Computed values

compound & case & theory & remark & r(Al···O) of the scissile bond in the transition structure [Å] & rigid-slab imaginary frequency at the first-order saddle point, given as a positive number [1/cm] & net Bader charge of the adsorbate at the transition state [e] & zero-point energy contribution to the forward activation barrier [eV] \\
\hline
reaction Al(CH3O)Cl* → AlCl* + CH3O* on Al-terminated D0₂₃-ZrAl3(110) & - & rev-vdW-DF2 & - & 2.05 & 58 & -0.93 & -0.02 \\
reaction Al(dmap)I2* → AlI2* + dmap* on Al-terminated NiAl(100) & dmap: 1-dimethylamino-2-propoxide & rev-vdW-DF2 & close to its periodic image, so may depend on the cell's size & 3.14 & 84 & -1.77 & -0.04 \\